Computed values

baddeleyite-type hafnium(IV) oxide, palladium at the hafnium position, charge +2, spin 1, about C1 symmetry, nucleus: O with 3 Hf at 2.16 to 2.22 Å, 2.61 Å from the atom with the most spin | r2SCAN on HSE06 geometries | electric quadrupole interaction constant eQV_zz/h of O-17 -11.2 MHz | net spin within the atom's Voronoi cell 0.696 electrons
α-Al2O3 (R-3c), C on O's site next to F on O's site, charge 0, spin 1/2, about C1 symmetry, nucleus: O with 4 Al at 1.82 to 1.98 Å, 2.78 Å from the atom with the most spin | r2SCAN on HSE06 geometries | electric quadrupole interaction constant eQV_zz/h of O-17 2.11 MHz | net spin within the atom's Voronoi cell 0.037 electrons
m-zirconium(IV) oxide, tantalum at the zirconium position complexed with strontium at the zirconium position, charge -2, spin 1/2, about C1 symmetry, nucleus: O with 3 Zr at 2.07 to 2.36 Å and 1 Ta at 2.27 Å, 2.27 Å from the atom with the most spin | HSE06 (remark: the sign means little, as η is near 1) | electric quadrupole interaction constant eQV_zz/h of O-17 -1.22 MHz | EFG asymmetry parameter η 0.93
HfZrO4 (Pc), Ga on Hf's site next to La on Zr's site, polar orthorhombic phase, Hf and Zr in alternate (001) planes, charge -1, spin 1/2, about C1 symmetry, nucleus: O with 2 Zr at 2.04 to 2.17 Å and 1 Hf at 2.13 Å, 2.58 Å from the atom with the most spin | r2SCAN on HSE06 geometries (remark: this charge is never the stable one) | electric quadrupole interaction constant eQV_zz/h of O-17 0.92 MHz | net spin within the atom's Voronoi cell 0.052 electrons
β-gallium sesquioxide (C2/m), lithium at the gallium position complexed with iron at the gallium position, charge -2, spin 5/2, on the Ga site with 6 O at a mean 2.00 Å and the Ga site with 6 O at a mean 2.00 Å, about C1 symmetry, nucleus: O with 2 Ga at 1.82 to 1.84 Å and 1 Fe at 1.99 Å, 1.99 Å from the atom with the most spin | r2SCAN on HSE06 geometries | electric quadrupole interaction constant eQV_zz/h of O-17 5.74 MHz | net spin within the atom's Voronoi cell 0.105 electrons
α-quartz silicon(IV) oxide (P3<sub>2</sub>21), zirconium at the silicon position complexed with sulfur at the oxygen position, charge -1, spin 1/2, about C1 symmetry, nucleus: O with 1 Si at 1.58 Å and 1 Zr at 1.99 Å, 1.99 Å from the atom with the most spin | r2SCAN on HSE06 geometries | electric quadrupole interaction constant eQV_zz/h of O-17 -2.28 MHz | net spin within the atom's Voronoi cell 0.049 electrons
cubic yttrium sesquioxide (Ia-3), nitrogen at the oxygen position complexed with hafnium at the yttrium position, charge +1, spin 1/2, on the Y site with 6 O at a mean 2.28 Å, about C1 symmetry, nucleus: O with 4 Y at 2.24 to 2.32 Å, 3.04 Å from the atom with the most spin | r2SCAN on HSE06 geometries | electric quadrupole interaction constant eQV_zz/h of O-17 -0.76 MHz | net spin within the atom's Voronoi cell 0.014 electrons
indium monophosphide (InP), oxygen at the phosphorus position complexed with oxygen at the phosphorus position, charge +1, spin 1/2, about Cs symmetry, nucleus: O with 4 In at 2.27 to 2.43 Å, part of the defect, 2.43 Å from the atom with the most spin | r2SCAN on HSE06 geometries (remark: this charge is never the stable one) | electric quadrupole interaction constant eQV_zz/h of O-17 1.49 MHz | net spin within the atom's Voronoi cell 0.084 electrons
rutile titanium(IV) oxide (P4<sub>2</sub>/mnm), interstitial hydrogen complexed with interstitial hydrogen, charge 0, spin 1, about C1 symmetry, nucleus: O with 3 Ti at 1.87 to 2.03 Å, 7.12 Å from the atom with the most spin | HSE06 (remark: the sign means little, as η is near 1) | electric quadrupole interaction constant eQV_zz/h of O-17 1.41 MHz | EFG asymmetry parameter η 0.91
rutile germanium(IV) oxide (P4<sub>2</sub>/mnm), chromium at the germanium position, charge 0, spin 1, about D2h symmetry, nucleus: O with 2 Ge at 1.89 Å and 1 Cr at 1.90 Å, 1.9 Å from the atom with the most spin, mean of 2 alike | r2SCAN on HSE06 geometries | electric quadrupole interaction constant eQV_zz/h of O-17 5.58 MHz | net spin within the atom's Voronoi cell -0.030 electrons
magnesium monoxide (MgO), cobalt at the magnesium position, charge 0, spin 3/2, about D2h symmetry, nucleus: O with 5 Mg at 2.08 to 2.10 Å and 1 Co at 2.13 Å, 2.13 Å from the atom with the most spin, mean of 4 alike | r2SCAN on HSE06 geometries | electric quadrupole interaction constant eQV_zz/h of O-17 -1.23 MHz | net spin within the atom's Voronoi cell 0.050 electrons
cassiterite (tin(IV) oxide), platinum at the tin position, charge +1, spin 1/2, about D2h symmetry, nucleus: O with 1 Pt at 2.00 Å and 2 Sn at 2.08 to 2.11 Å, 2.0 Å from the atom with the most spin, mean of 4 alike | r2SCAN on HSE06 geometries | electric quadrupole interaction constant eQV_zz/h of O-17 7.89 MHz | net spin within the atom's Voronoi cell 0.041 electrons